[rev-vdW-DF2] 1,3-cyclohexadiene molecule adsorbed on the (211) surface of iridium, chd: 1,3-cyclohexadiene (remark: this method missed its lab check): binding energy to the surface (negative if bound) = -3.42 eV, formation energy (reference species: CH4(g), H2(g)) = 3.13 eV
[RPBE-D3//r2SCAN+rVV10] WCl6 adsorbed on OH-terminated amorphous Al2O3 (7.2 OH nm⁻²), not dissociated, surface concentration 0.90E14 cm-2 (remark: not checked against measurements; one small patch, and a learned potential made the glass; the surface is metastable, as it has a lower form; a bond of the surface opens): ΔE_ads (negative means binding) = -0.80 eV